## Si(111) with an on-top H monolayer (one per top Si) in which Cl replaces H at an areal density of 7.8 nm⁻², recoil ejection of SiCl from the surface, single trajectory, recoil energy 8.435 eV, whole SiCl group kicked along the outward surface normal, 3 Si–Si bonds to the surface, group's Si atom 2.06 Å below the topmost atom, 1.15 nm² cell, 0 K
r2SCAN molecular dynamics results
spin magnetic moment within the atom-centered spheres of the SiCl at 140.08 fs into the trajectory: 0.24 μ_B
spin magnetic moment within the atom-centered spheres of the SiCl at 181.07 fs into the trajectory: 0.26 μ_B